Task: estimate the WC result for cadmium indium aluminum oxide (CdInAlO$_{4}$) (R3m).
Answer: directionally averaged hole effective mass (harmonic mean) 2.890 m0

Task: estimate the GGA-PBEsol result for sodium lanthanum lutetium oxide (Na$_{2}$LaLuO$_{4}$) (I-4m2).
Answer: directionally averaged hole effective mass (harmonic mean) 1.024 m0

Task: estimate the GGA-PBE result for yttrium tantalum niobium oxide (Y$_{2}$TaNbO$_{8}$) (C222) (remark: doubtful).
Answer: directionally averaged hole effective mass (harmonic mean) 2.820 m0

Task: estimate the rev-vdW-DF2 result for a 2D form of magnesium chloride (MgCl$_{2}$) (Pmma) (layer count 3).
Answer: directionally averaged hole effective mass (harmonic mean) 1.068 m0

Task: estimate the GGA-PBEsol result for Cd$_{2}$Zn$_{2}$SSe$_{3}$ (Pm).
Answer: directionally averaged hole effective mass (harmonic mean) 0.236 m0, arithmetic mean of the Voigt and Reuss shear moduli 20.63 GPa, VRH-averaged elastic modulus E 55.51 GPa, highest Γ-point phonon frequency of the simulation cell 297.9 cm-1, polycrystalline Poisson's ratio ν (Hill average) 0.345 and polycrystalline longitudinal elastic wave velocity v$_{l}$ 4.052 km/s

Task: estimate the PBE+D3(BJ) result for LaBiO$_{2}$I$_{2}$ (P4mm).
Answer: directionally averaged hole effective mass (harmonic mean) 0.760 m0, arithmetic mean of the Voigt and Reuss shear moduli 20.91 GPa, VRH-averaged elastic modulus E 51.78 GPa, c$_{11}$ 101.3 GPa and c$_{12}$ 33.49 GPa

Q: What does rev-vdW-DF2 give for a sheet of Mo2S3Se (Pm) (1 layer)?
A: The directionally averaged hole effective mass (harmonic mean) is 0.621 m0.

Q: What does GGA-PBE give for InGa2AlO6 (Cm)?
A: The directionally averaged hole effective mass (harmonic mean) is 2.872 m0.

Task: estimate the GGA-PBEsol result for magnesium cadmium zinc oxide (MgCdZn$_{6}$O$_{8}$) (Cm).
Answer: directionally averaged hole effective mass (harmonic mean) 0.458 m0 and formation energy referenced to the Pm phases of MgZn$_{3}$O$_{4}$ and CdZn$_{3}$O$_{4}$ 2.381 meV per atom

Task: estimate the LDA result for indium gallium aluminum phosphide (InGa$_{2}$AlP$_{4}$) (Amm2).
Answer: directionally averaged hole effective mass (harmonic mean) 0.221 m0 and formation energy referenced to the Amm2 phases of In$_{3}$AlP$_{4}$ and Ga$_{3}$AlP$_{4}$ 18.70 meV per atom

Task: estimate the PBE+D3 result for a 2D form of ordered SnS$_{1.5}$Se$_{0.5}$ (Cm) (layer count 3) (remark: doubtful).
Answer: directionally averaged hole effective mass (harmonic mean) 0.462 m0

Task: estimate the r²SCAN result for Cs$_{3}$Rb$_{3}$Cl$_{3}$I$_{2}$Br (Cmm2) (remark: doubtful).
Answer: directionally averaged hole effective mass (harmonic mean) 1.238 m0

Task: estimate the PW91 result for HfGeO$_{4}$ (P2/c) (remark: doubtful).
Answer: directionally averaged hole effective mass (harmonic mean) 2.704 m0

Task: estimate the LDA result for a sheet of Bi2Br3I3 (Cm) (1 layer) (remark: doubtful).
Answer: directionally averaged hole effective mass (harmonic mean) 2.074 m0

Q: What does GGA-PBEsol give for yttrium niobium oxide (YNbO$_{4}$) (P2/c)?
A: The directionally averaged hole effective mass (harmonic mean) is 1.721 m0.

Q: What does GGA-PBE give for gallium scandium aluminum nitride (Ga$_{3}$Sc$_{2}$AlN$_{6}$) (P31m) (remark: doubtful)?
A: The directionally averaged hole effective mass (harmonic mean) is 3.402 m0.

Q: What does GLLB-SC give for a sheet of HfZrS4 (C2/m) (2 layers)?
A: The directionally averaged hole effective mass (harmonic mean) is 0.317 m0.

Task: estimate the r²SCAN result for Ti$_{2}$N$_{2}$O (Cmc2$_{1}$) (remark: doubtful).
Answer: directionally averaged hole effective mass (harmonic mean) 1.887 m0

Q: What does GGA-PBE give for vacancy-ordered double perovskite Cs$_{2}$PtI$_{6}$ (remark: doubtful)?
A: The directionally averaged hole effective mass (harmonic mean) is 1.014 m0.

Q: What does LAK give for TiSiCO$_{6}$ (P2) (remark: doubtful)?
A: The directionally averaged hole effective mass (harmonic mean) is 2.027 m0.

Q: What does rVV10 give for a 2D form of MnSb$_{2}$F$_{12}$ (P-1) (layer count 2) (remark: doubtful)?
A: The directionally averaged hole effective mass (harmonic mean) is 3.010 m0.

Task: estimate the GGA-PBEsol result for aluminum tantalum niobium oxide (Al$_{2}$TaNbO$_{8}$) (Cmmm).
Answer: directionally averaged hole effective mass (harmonic mean) 1.640 m0 and formation energy referenced to the Cmmm phases of AlNbO$_{4}$ and AlTaO$_{4}$ 0.246 meV per atom

Task: estimate the GGA-PBEsol result for YSc$_{4}$AlGaN$_{7}$ (Cm).
Answer: directionally averaged hole effective mass (harmonic mean) 0.460 m0 and formation energy referenced to the Cm phases of YSc$_{4}$Al$_{2}$N$_{7}$ and YSc$_{4}$Ga$_{2}$N$_{7}$ 0.227 meV per atom

Task: estimate the GGA-PBE result for hafnium zirconium tin oxide (HfZr$_{2}$SnO$_{8}$) (P-1).
Answer: directionally averaged hole effective mass (harmonic mean) 1.921 m0 and formation energy referenced to the C2/m phases of HfZr$_{3}$O$_{8}$ and HfSn$_{3}$O$_{8}$ 13.50 meV per atom

Q: What does PBE+D3(BJ) give for a sheet of Ga2TeSe (P63mc) (4 layers)?
A: The directionally averaged hole effective mass (harmonic mean) is 1.251 m0.

Q: What does PW91 give for scandium indium gallium nitride (ScIn$_{2}$Ga$_{3}$N$_{6}$) (Cm)?
A: The directionally averaged hole effective mass (harmonic mean) is 0.464 m0.

Task: estimate the GGA-PBE result for Y$_{3}$ScGaInN$_{6}$ (Cm).
Answer: directionally averaged hole effective mass (harmonic mean) 0.562 m0

Task: estimate the GGA-PBE result for ordered Al$_{0.5}$In$_{0.5}$N (R3m).
Answer: directionally averaged hole effective mass (harmonic mean) 0.357 m0

Q: What does PBE+D3(BJ) give for a 2D form of MoSSe (C2/m) (layer count 2)?
A: The directionally averaged hole effective mass (harmonic mean) is 1.199 m0.

Task: estimate the PBE+D3(BJ) result for 2H-GaS.
Answer: directionally averaged hole effective mass (harmonic mean) 0.408 m0

Task: estimate the GGA-PBE result for LaSiGeTaO$_{8}$ (I-4m2).
Answer: directionally averaged hole effective mass (harmonic mean) 1.307 m0

Task: estimate the LDA result for a 2D form of SnPtS$_{2}$Se$_{2}$ (P2/m) (layer count 3).
Answer: directionally averaged hole effective mass (harmonic mean) 0.513 m0